Calculated properties

According to HSE06 hybrid DFT, chalcopyrite CuGaSe2 (No. 122) has a computed smallest direct gap of 1.145 eV. Measurements on CuGaSe2 (I-42d) find a band gap of 1.7 eV (chalcopyrite, direct).
At the HSE06@PBE level, Al2LaO6Y (No. 164) shows a computed smallest direct gap of 5.595 eV.